| Compound | Symmetry | Theory | Bulk modulus [GPa] |
|---|---|---|---|
| InGeTe2 | Fd-3m | PET-MAD-S 1.6 (machine-learned potential) | 43 |
| CsRbLiSb | P21/m | AM05 | 13 |